amorphous SiO$_{2}$ surface with an OH density of 4.1 nm⁻², reaction O-H* + MoO2Cl2 → O-MoO2Cl* + HCl at a full inhibitor layer of butyl(dimethylamino)dimethylsilane (bound by SiMe2(nBu)(NMe2) + H* → SiC6H15* + C2H7N; 2.1 per nm²), simulation cell cross-section 1.45 nm²
functional: r2SCAN+rVV10
remark: one patch of a glass that a learned potential made; the slab has a lower form
Bader charge of the reacting O atom at the transition state: -1.41 e
Bader charge of the reacting H atom at the transition state: 0.49 e
Bader charge of the reacting Mo atom at the transition state: 2.55 e
Bader charge of the reacting Cl atom at the transition state: -0.49 e